At the PET-OMat-S (machine-learned potential) level, La2Ni3P4 in P-4m2 shows a Voigt–Reuss–Hill shear modulus of 72.32 GPa, a VRH-averaged elastic modulus E of 180.1 GPa, an elastic stiffness c11 of 208.5 GPa, an elastic stiffness c12 of 78.06 GPa, an elastic stiffness c13 of 77.01 GPa and an elastic stiffness c33 of 180.5 GPa.
According to PET-OMat-S (machine-learned potential), Al₂CuPSe₂ in I4̄m2 has a Voigt–Reuss–Hill shear modulus of 33.31 GPa, a VRH-averaged elastic modulus E of 86.18 GPa, an elastic stiffness c11 of 125.0 GPa, an elastic stiffness c12 of 30.94 GPa, an elastic stiffness c13 of 53.96 GPa and an elastic stiffness c33 of 98.16 GPa.